The reaction TaCl5 → TaCl4* + Cl* at a full inhibitor layer of (dimethylamino)trimethylsilane (bound by SiMe3(NMe2) → SiC5H14N* + ½ H2; 2.0 per nm²), less one molecule per cell, on bare W(110) surface (supercell area of 1.48 nm²) was studied in r2SCAN+rVV10, where its reacting Ta-Cl distance at the transition state equals 3.10 Å, its reacting Ta-W distance at the transition state equals 3.23 Å and its reacting Cl-W distance at the transition state equals 2.49 Å.